Calculated properties

Hf4PdGa (I422); DFT (r2SCAN); formation energy -0.44 eV per atom
Co4AlIn2Ge (Pmmm); DFT (r2SCAN); formation energy 0.05 eV per atom